La2Pd3CuP4 [P-4m2, no. 115]; DFT (r2SCAN); n(La 5d) per atom summed over filled states: 2.2; band center ε_5d − EF of occupied La states: -3.27 eV; n(La 4f) per atom summed over filled states: 0.2; band center ε_4f − EF of occupied La states: -2.11 eV; n(Pd 4d) per atom summed over filled states: 9.1; band center ε_4d − EF of occupied Pd states: -4.13 eV
Bi2ScO6 [P321, no. 150]; DFT (r2SCAN); bismuth 6s density of states at the Fermi energy per eV per bismuth atom: 0.24; bismuth 6p density of states at the Fermi energy per eV per bismuth atom: 0.027; scandium 3d density of states at the Fermi energy per eV per scandium atom: 0.059; oxygen 2p density of states at the Fermi energy per eV per oxygen atom: 0.21
SrMg4In [Pmma, no. 51]; DFT (r2SCAN); ρλ along the worst axis: 37.0 ×10⁻¹⁶ Ω m²
Ti2AlB2 [P4/mbm, no. 127]; DFT (r2SCAN); cell volume per atom: 11.1 Å3/atom
Sc6SnSe5 [C2/m, no. 12]; hybrid DFT (HSE06); calculated bandgap energy: 0.00 eV
Ba2SrAg6 [P6/mmm, no. 191]; DFT (r2SCAN); bulk elastic modulus: 38 GPa
DyScSb [P4/nmm, no. 129]; r²SCAN+rVV10; local magnetic moment on Sc excluding 4f moments: 0.28 μ_B
MnSn2S4 [Imma]; DFT (r2SCAN); n(Mn 3d) per atom summed over filled states: 5.3; band center ε_3d − EF of occupied Mn states: -3.32 eV; n(Sn 5s) per atom summed over filled states: 1.6; band center ε_5s − EF of occupied Sn states: -6.68 eV; n(Sn 5p) per atom summed over filled states: 1.8; n(S 3p) per atom summed over filled states: 4.7
ScHfFeNi [P4mm, no. 99]; DFT (r2SCAN); Bader volume averaged over Sc sites: 10.9 Å³; Bader volume averaged over Hf sites: 14.0 Å³; Bader volume averaged over Fe sites: 18.6 Å³; Bader volume averaged over Ni sites: 19.1 Å³
La8CoNi2Rh [P2/m, no. 10]; DFT (r2SCAN) (remark: elastically unstable); elastic constant C44: -1.2 GPa; elastic constant C55: 13.1 GPa; elastic constant C66: 21.5 GPa; elastic constant C15: -3.0 GPa; elastic constant C25: 0.7 GPa; elastic constant C35: 1.2 GPa
Hg(SeH)I [R3m, no. 160]; r²SCAN+rVV10; formation energy per atom: -0.13 eV per atom
Rb2NiMnS4 [Fddd, no. 70]; r²SCAN+rVV10; n(Rb 4p) per atom summed over filled states: 6.0; band center ε_4p − EF of occupied Rb states: -10.83 eV; n(Ni 3d) per atom summed over filled states: 8.5; band center ε_3d − EF of occupied Ni states: -2.62 eV; n(Mn 3d) per atom summed over filled states: 5.4; band center ε_3d − EF of occupied Mn states: -3.00 eV
CsRb2SbBr6 [P2_1/c, no. 14]; r²SCAN+rVV10; Bader volume averaged over Cs sites: 39.7 Å³; Bader volume averaged over Rb sites: 29.5 Å³; Bader volume averaged over Sb sites: 20.4 Å³; Bader volume averaged over Br sites: 43.5 Å³
Li3PSe4 [P-43m]; r²SCAN+rVV10; first-neighbor distance r(P–Se): 2.21 Å; first-neighbor distance r(Li–Se): 2.56 Å
PdPt3 [I4/mmm, no. 139]; DFT (r2SCAN); ε2^inter(0.5 eV): 160; ε2^inter(0.75 eV): 73; ε2^inter(1 eV): 50; ε2^inter(1.25 eV): 38; ε2^inter(1.5 eV): 31; ε2^inter(2 eV): 22
Zr5P2Se4 [R-3m, no. 166]; r²SCAN+rVV10; EFG tensor eigenvalue Vzz for P: 0.04 ×10²¹ V/m²